First-principles data

wurtzite InSb [P63mc], (10-10) surface, 11.9 Å film by WC -> ionization potential 4.4 eV [experiment: InSb (F-43m): ionisation energy 4.8 eV (photoemission threshold)]
LaYSc2O6 [Cm, No. 8] by MACE-MPA-0 (machine-learned potential) -> formation energy -3.6 eV per atom
LaRu3Si2 [P6/mmm, No. 191], Sb atom occupying a Si lattice site (Sb_Si), 16.7% Sb substitution by PBE -> density of states within about 0.4 eV of the Fermi level 0.739 states/eV per atom
Bi2Te3 [R-3m, No. 166], atomically thin sheet, 1 layer thick by TPSS -> electron affinity 4.3 eV [experiment: Bi2Te3 (R-3m): electron affinity 5.2 eV]